Q: What does transition-state theory on r²SCAN+rVV10 (no better than guessing on published processes) give for the initial uptake of RuO4 after the inhibitor 3-hexyne (100 Pa; a layer with a one-molecule gap in each cell wherever it stays) on bare Ru(0001) vs. methylated a-SiO<sub>2</sub> as a SiOCH model (2.8 nm⁻² Si-CH<sub>3</sub>, 1.4 nm⁻² OH) (partial pressure of the precursor: 10 Pa) (remark: this method missed its lab check on sticking probabilities; first steps on ideal surfaces, not a film's selectivity; one patch of a glass that a learned potential made; the slab may have a lower form; this approach missed its lab check on selectivity; uptake on Ru(0001) may be too high; uptake on SiOCH may be too low)?
A: The orders of magnitude by which uptake on Ru(0001) is faster than on SiOCH at 150 °C is 13.2, the orders of magnitude by which uptake on Ru(0001) is faster than on SiOCH at 250 °C is 11.5 and the orders of magnitude by which uptake on Ru(0001) is faster than on SiOCH at 350 °C is 10.2.